Simulation summary

With DFT (r2SCAN), we obtain for SiGe₄C (P3m1, #156) (at 1.5 GPa) an atomic volume of 18 Å^3/atom.
Calculations on LaCuO₂ (P6₃/mmc, #194) with hybrid DFT (HSE06) yield a frequency of the lowest Γ-point optical mode (negative values denote imaginary frequencies) of 31.47 cm⁻¹.
With DFT (r2SCAN), we obtain for HfNb₅Pd₂ (Immm, #71) (-2% isotropic strain within the (100) plane) a maximum distance from Pd to its first-shell neighbors of 3.031 Å and a lattice strain perpendicular to the (100) planes of 3.338 %.
Calculations on TiCu₂Al₂ (I4/mmm, #139) with r2SCAN+rVV10 yield a formation energy of -0.2 eV per atom.